According to PBEsol, CsKPdI2Cl2 in P2/m, monoclinic (remark: doubtful: the cell and its end members may not have kept one structure) has a CsKPdCl4–CsKPdI4 mixing energy (Pmmm endmembers as reference) of 0.890 meV per atom.